Q: What does r2SCAN+D3(BJ)-ATM give for a neutral vacant Li site in LiScTi₂O₆ (No. 26) (cell size N_atoms = 40)?
A: The net spin magnetic moment per cell is 1 Bohr magnetons and the largest atomic spin magnetic moment is 0.426 Bohr magnetons.